First-principles data

free-standing HfO₂ slab (parent phase: monoclinic P21/c, orientation: (1̄01), cation layers: 8), surface loading of 5 H₂O for every 35 Å² of each face
functional: r2SCAN+rVV10
remark: not checked against measurements
surface stress along the 5.18 Å cell edge (tensile positive): -0.27 N/m
magnitude of the surface shear stress along the 5.18 Å cell edge: 0.01 N/m

F_O in amorphous In-Ga-Zn-O (In:Ga:Zn = 1:1:2), O site, host d(O–Zn) = 1.93, 2.01, 2.11 Å and d(O–In) = 2.08 Å, E_F = E_CBM, μ = ½E(F₂) and ½E(O₂)
functional: HSE
remark: a learned potential made the glass; not checked against measurements; one site in one model; includes a lasting rearrangement of the glass
E_f (q = +1): -0.98 eV

O_i defect in amorphous In-Zn oxide, cation ratio In:Zn = 1:3
functional: HSE06 (relaxed in HSE06)
remark: a learned potential made the glass; not checked against measurements, and a related check on crystals missed
spread (1σ) of the 0/-2 defect transition level over sites: 0.12 eV
standard deviation across defect sites of the 0/-2 thermodynamic transition level measured from the valence band edge: 0.14 eV
standard deviation across defect sites of the -1/-2 thermodynamic transition level measured from the valence band edge: 0.21 eV

wurtzite GaN with Sr on 4.17% of the cation sites and Zr on 4.17% of the cation sites, stress-free, one quasi-random Ga44Sr2Zr2N48 cell, lowest unconstrained path found for polarization reversal in 48 formula units
functional: r2SCAN+rVV10
volume per cation site (TS): 24.07 Å3
(c/a)_TS: 1.635
calculated energy band gap (at the transition state): 1.69 eV

SiH₂I₂* → SiH₂I* + I* on Ru/Si-terminated CsCl-type RuSi(110) with 12.3 O/nm² preadsorbed, surface cell area 0.97 nm²
functional: RPBE//rev-vdW-DF2
remark: the layer has a lower arrangement that the search missed; the surface itself rearranges; counts from the reactant's rearranged layer; the search may have missed a lower arrangement of the layer; may include a further rebuilding of the surface; it binds differently on the clean surface; the clean surface's value is doubtful
transition-state energy relative to that on the clean surface, both referenced to the gas phase: 2.96 eV

a-In–Ga–Zn–O with cation ratio In:Ga:Zn = 5:1:3, metal atom (of those within 4 Å) whose 1s level changes most at interstitial H (charge +1)
functional: LAK ΔSCF on r2SCAN geometries
remark: not checked against measurements; a learned potential made the glass; some sites aren't minima in HSE06; some sites include a lasting rearrangement of the glass
site-to-site variation (1σ) in the In 3d core-level shift across the 14 sites where the atom in question is In: 0.24 eV
site-to-site variation (1σ) in the Zn 2p core-level shift across the 8 sites where the atom in question is Zn: 0.16 eV

TiN(001)/HfO₂(010)/TiN(001) heterostructure with HfO₂ in the monoclinic phase, Hf atom (bonded to 4 O at 2.04 to 2.17 Å, 1 C at 2.07 Å and 1 N at 2.32 Å; bonded to the added C; 2.3 Å into the monoclinic HfO2(010) from the electrode's outer plane) at interstitial C (2.1 Å into the monoclinic HfO2(010) from the electrode's outer plane) in a stack
functional: PBEsol ΔSCF on r2SCAN geometries
remark: atoms' shifts narrowly missed their lab check; one small model of the interface; the stack has a lower, rebuilt form; includes a wider rearrangement of the stack; atoms move off their sites; the oxide's binding energies are probably too high
offset of the solid's Fermi-referenced Hf 4f binding energy from the vacuum-referenced Hf 4f ionization energy of gaseous HfF₄: -9.49 eV

InGaZnO₄ (amorphous), O atom (bonded to 1 In, 1 Ga and 1 Zn; 2.69 Å from the defect) at interstitial H (charge -1; as H on metal; nearest metals In at 1.8 Å, In at 2.2 Å, Zn at 2.4 Å, Ga at 3.1 Å and Ga at 3.3 Å)
functional: r²SCAN
remark: not checked against measurements; a learned potential made the glass; usually not the lowest form at this charge; includes a lasting rearrangement of the glass; without the cell's charged background, about 0.2 eV higher per unit of positive charge; with the core hole its sign may differ
O 1s BE shift (initial state only) vs. mean O BE of the defect-free film: 0.18 eV
defect-induced initial-state shift in the O 1s binding energy of the same atom: -0.11 eV

α-cristobalite SiO2(101) with 4.9 single silanols per nm², band of the O-H stretch of OH bonded to Si (the higher in wavenumber of 2 such; one mode per cell) at the reacting site after the step O-SiMe3* + Si2Cl6 → O-Si(SiCl3)Cl2* + SiMe3Cl (earlier: SiMe3(NMe2) binds at O-H and loses NMe2 as HNMe2; SiCl3 = trichlorosilyl), 1.6 nm² cell
functional: r2SCAN+rVV10
remark: not checked against measurements; the product may have lower forms
IR intensity per cell from the dynamic dipole normal to the surface: 46 km/mol

reactant complex of the gas-phase protolysis Ir(Me-amd)(CO)2 + HI → IrI(CO)2 + HMe-amd, singlet; HMe-amd: N,N'-dimethylacetamidine, Me-amd: N,N'-dimethylacetamidinate
functional: PBE0-D3(BJ)//ωB97X-D3(BJ)
remark: not checked against measurements
H − H(separated reactants) at 298 K: -54.6 kJ mol⁻¹

an extra Mn atom in hydrogenated amorphous silicon carbonitride (SiCN:H) with 39% H, charge +2, Fermi level at mid-gap, mean over cells' lowest sites
functional: r²SCAN
remark: not checked against measurements; the glass is a bond-switching model; the glass settled further in some cells
incorporation energy with respect to bulk Mn: 2.90 eV
solution energy (atomic Mn reference): -0.32 eV

4H-SiC (space group P63mc), C on Si's site next to Mg on Si's site, 4H polytype, charge -1, spin 1/2, on the quasi-cubic site of Si and the quasi-cubic site of Si, about C1 symmetry, nucleus: C with 4 Si at 1.88 to 1.90 Å, 2.91 Å from the atom with the most spin
functional: r2SCAN on HSE06 geometries
net unpaired spin inside the atomic Voronoi polyhedron: 0.043 electrons

Co(0001) with no preadsorbed species, band of the antisymmetric Co-O stretch of O bonded to three Co (2 modes per cell) at the reacting site after the step MoO2Cl2 → MoOCl2* + O*, cell area 0.8 nm²
functional: rev-vdW-DF2
remark: such values missed their lab check in r2SCAN+rVV10; the product may have lower forms
intensity-weighted mean harmonic frequency: 429 cm^-1

CoSi₂ (space group Fm3̄m), yttrium substitutional on silicon, Δμ_i ≤ 0 and vacancy E_f ≥ 0 as the only bounds on the rich limits, no limits from other compounds
functional: r²SCAN
remark: not checked against measurements
defect formation energy of dissolved Y, Co-rich chemical potentials, bulk Y reference: 1.62 eV
defect formation energy of dissolved Y, Si-rich chemical potentials, bulk Y reference: 2.24 eV

Cu-substituted ZnSe (F-43m, Zn-site dopant fraction 6.25%, dopant concentration 1.4×10²¹ cm⁻³), periodic dopants in the neutral charge state, lattice vectors of the r2SCAN-relaxed undoped host, spin-orbit effects omitted
functional: HSE06 on r2SCAN geometries
remark: not checked against measurements; one dopant per cell can't show mixed charge states
number of mobile holes per impurity atom: 1

reaction TaF₅* + Al* -> TaF₄* + AlF* on aluminum-terminated Al₃Ta(110) precovered with 17.2 Al/nm², surface cell area 1.4 nm²
functional: harmonic transition-state theory on RPBE//rev-vdW-DF2
remark: the barrier may be too low, as DFT didn't follow the whole path; a lower minimum lies just before the saddle; DFT didn't follow the whole path; may be too fast, as any rise to the separated fragments isn't counted
log10 of the forward reaction rate per site in s⁻¹ at unit coverages and 200 °C: 6.9
log10 of the forward reaction rate per site in s⁻¹ at unit coverages and 300 °C: 7.8
log10 of the forward reaction rate per site in s⁻¹ at unit coverages and 400 °C: 8.4

zero-bias junction of w-Zn₀.₆₇Mg₀.₃₃O(0001) with Al-terminated RuAl(001) on both sides, 8-cation-plane alloy film, zigzag-chain minority-cation order, CsCl-type RuAl strained to match, abrupt contacts, single-domain state
functional: LDA on r2SCAN+rVV10 geometries
remark: the same calculation in r2SCAN+rVV10 missed its lab check; the electrode is strained by up to 5.9%; sensitive to the k-mesh; carriers spilled into the film in r2SCAN+rVV10, so barriers and fields reflect a pinned band edge, not the interface; includes any change in the interface's bonding
electron barrier change ΔΦ_n upon polarization switching (away from the electrode minus toward it): 0.29 eV

amorphous In-Ga oxide (In:Ga = 1:5), O atom (bonded to 3 Ga; 3.80 Å from the defect) at an O vacancy holding one H (charge +1; as H on metal; the missing O was bonded to 3 Ga; nearest metals Ga at 2.0 Å, Ga at 2.1 Å, Ga at 2.2 Å, In at 3.5 Å and In at 3.7 Å)
functional: r²SCAN
remark: such values missed their lab check; a learned potential made the glass
C_Q(¹⁷O): 6.02 MHz
η (EFG): 0.19

sinoite (Si₂N₂O), boron–nitrogen complex (B_Si–N_O), charge -1, spin 1/2, about C1 symmetry, nucleus: Si with 1 O at 1.63 Å and 3 N at 1.70 to 1.75 Å, 3.93 Å from the atom with the most spin
functional: DD-PBE0 on HSE06 geometries
net unpaired spin inside the atomic Voronoi polyhedron: 0.005 electrons

decomposition of *Ru(CO)₄ to *Ru(CO)₃ and *CO on NH-modified Ru(0001) (NH coverage 7.9 nm⁻²), surface cell area 1.02 nm²
functional: rev-vdW-DF2
remark: this method missed its lab check on clean surfaces' barriers; a ligand is bound by another atom than usual; the layer rearranges into a higher form than its reference, and a lower one may exist
forward activation barrier from the adsorbed reactant: 0.18 eV

a-InZnO (In:Zn = 2:1), O atom (bonded to 4 In; 2.73 Å from the defect) at an O vacancy holding one H (charge -1; as H on metal; the missing O was bonded to 3 In and 1 Zn; nearest metals In at 1.8 Å, In at 2.3 Å, Zn at 2.7 Å, In at 3.7 Å and In at 3.8 Å)
functional: r²SCAN
remark: not checked against measurements; a learned potential made the glass; it may ionize in a larger cell; metals trap two of the electrons, and in HSE06 such forms are almost never as stable as charge +1; without the cell's charged background, about 0.2 eV higher per unit of positive charge; with the core hole its sign may differ
O 1s BE shift (initial state only) vs. mean O BE of the defect-free film: 0.76 eV
defect-induced initial-state shift in the O 1s binding energy of the same atom: 0.10 eV

H-terminated Ge(100)-(2×1) (one H per dimer atom), etch step (*Ge)2(*GeH)Ge• + FNO(g) → (*Ge)2(*GeH)GeF + NO(g) (the dangling bond taking F from FNO), 1.28 nm² surface cell
functional: r2SCAN+rVV10
length of the newly formed Ge–F bond in the product: 1.77 Å

O vacancy decorated with 2 H atoms near the amorphous HfO₂/amorphous InGaZnO₄ interface, 2.0 Å deep in a-InGaZnO₄, measured from interface 2
functional: HSE
remark: one site in one model; one charge is only metastable; the glass itself may hold the carrier; the passivant doesn't stay bonded at the defect; this method missed its lab check
(+4/+3) charge transition level above the VBM of amorphous InGaZnO₄: 3.18 eV
(+4/+2) charge transition level above the VBM of amorphous InGaZnO₄: 2.71 eV

atomic N adsorbed on bare β-Si₃N₄(101̄0), adsorbate density 0.76 nm^-2
functional: rev-vdW-DF2//r2SCAN+rVV10
remark: not checked against measurements; a bond of the surface opens
electronic adsorption energy ΔE_ads, exothermic negative: -4.41 eV
adsorption energy E_ads, with ½ E(N₂) as the adsorbate reference: 0.75 eV